DFT results

compound  space group  system  method  result
ordered Ga0.5Al0.5P  P-4m2  +1% (001) biaxial strain, out-of-plane dimension fixed  DFT-PBE  mean distance to the nearest neighbour 2.397 Å; shortest distance from P to its first shell of neighbours 2.395 Å; longest distance from P to its first shell of neighbours 2.405 Å
InGa4AlP6  Cm  +1.5% (100) biaxial strain, out-of-plane dimension fixed  DFT-PBEsol  mean distance to the nearest neighbour 2.385 Å; shortest distance from Ga to its first shell of neighbours 2.343 Å; longest distance from Ga to its first shell of neighbours 2.412 Å